Simulation summary

r2SCAN+rVV10 gives a neutral C atom on P's site in pristine mixed-dimer-terminated GaP(001)-2×4 (lateral cell area of 2.36 nm²) (remark: includes a rearrangement of the surface) an average C-host bond distance d_avg (surface atomic layer) of 2.00 angstrom.

r2SCAN+rVV10 gives a neutral C atom on N's site in clean GaN (10-10) facet (lateral cell area of 1.32 nm²) an average C-host bond distance d_avg (surface atomic layer) of 1.92 angstrom, an average bond distance ⟨r⟩ to the surrounding host atoms for C in the second atomic plane of 1.95 angstrom, an average bond length between C in the third atomic layer and its host neighbors of 1.99 angstrom, a mean length of the C atom's bonds to the host (in the fourth atomic layer) of 1.97 Å and an average C–host bond length for C in the sixth atomic layer of 1.97 angstrom.

r2SCAN+rVV10 gives a neutral C atom on Si's site in clean (001) surface of silicon with 2×1 periodicity (lateral cell area of 2.36 nm²) an average C–host bond length for C in the sixth atomic layer of 2.01 angstrom and a mean length of the C atom's bonds to the host (in the ninth atomic layer) of 2.01 Å.

r2SCAN+rVV10 gives a neutral C atom on Si's site in clean 2-layer Ge/Si(001)-2×1 (lateral cell area of 2.36 nm²) a mean length of the C atom's bonds to the host (in the third atomic layer (between the dimer rows)) of 2.04 Å, a mean length of the C atom's bonds to the host (in the third atomic layer (under a dimer row)) of 1.99 Å, a mean length of the C atom's bonds to the host (in the fourth atomic layer (between the dimer rows)) of 2.01 Å, a mean length of the C atom's bonds to the host (in the fourth atomic layer (under a dimer row)) of 1.98 Å, an average C–host bond length for C in the sixth atomic layer of 2.01 angstrom and a mean length of the C atom's bonds to the host (in the ninth atomic layer) of 2.01 Å.

r2SCAN+rVV10 gives a neutral C atom on As's site in clean GaAs(001)-β2(2×4) (lateral cell area of 2.55 nm²) (remark: a carrier lies partly on the slab's underside) an average C-host bond distance d_avg (surface atomic layer) of 1.96 angstrom, a mean length of the C atom's bonds to the host (in the third atomic layer (a fourfold site)) of 2.00 Å, a mean length of the C atom's bonds to the host (in the third atomic layer (a threefold site next to one anion)) of 1.97 Å, a mean length of the C atom's bonds to the host (in the fifth atomic layer) of 2.02 Å and a mean length of the C atom's bonds to the host (in the seventh atomic layer) of 2.03 Å.